According to r2SCAN meta-GGA, Zr2Be2SiB (#189) has a magnetic moment of 0.0 μ_B/atom.
At the r²SCAN+rVV10, by a search for non-collinear orders level, Mn2(CN2)S2 (#12) shows a total magnetization from a noncollinear calculation of 0.00 μB per formula unit.
At the r2SCAN meta-GGA level, Zr2AgB3 (#166) shows a modulus of rigidity (G) of 92.6 GPa and a Young's modulus (Y) of 233 GPa.
According to r2SCAN meta-GGA, Ga3WN5 (#36) has a formation enthalpy of -0.5 eV atom⁻¹.
At the r²SCAN+rVV10 level, MgHgGe (Pnma) shows a formation enthalpy of 0.0 eV atom⁻¹.
According to r2SCAN meta-GGA, Fe5SiB2 (#140) has a formation enthalpy of -0.3 eV atom⁻¹.
At the r²SCAN+U+rVV10 level, BiMnF6 (P21) shows a calculated minimum direct energy gap of 2.04 eV.
In experiments on Fe2O3 (α), the band gap is 2.2 eV (300 K, indirect). At the r²SCAN+U level, Fe2O3 (#12) shows a calculated bandgap of 2.2 eV.
According to HSE06 hybrid DFT, BaAl2Sb2O7 (#155) has a calculated minimum direct energy gap of 4.74 eV.
At the r²SCAN+rVV10 level, AgCuSF6 (#2) shows a formation enthalpy of -1.6 eV atom⁻¹.
Measurements on SrB4O7 (orthorhombic, Pmn21) find a formation enthalpy of -2.8783 eV/atom (298 K). According to HSE06 hybrid DFT, SrB4O7 (#18) has a formation enthalpy of -2.7 eV atom⁻¹.
At the r2SCAN meta-GGA level, Ti3Mn3Ge2Si (10-10) (#189) shows a work function of 3.9 eV.
According to r²SCAN+rVV10, Ti3NbP5 (#15) has a magnetic moment of 0.0 μ_B/atom.
At the r²SCAN+rVV10 level, LaGeO2(PO4) (#2) shows a mass per unit volume of 5.03 g/cm³, an E_hull (compound itself excluded from the hull) of 119 meV atom⁻¹ and a cohesive energy E_c of 5.96 eV atom⁻¹.
According to r²SCAN+U, ZnNiZrO5 (#129) has a V/N of 14 Å³/atom.
According to r²SCAN+U, Zn7FeScO10 (#6) has a formation enthalpy of -2.0 eV atom⁻¹.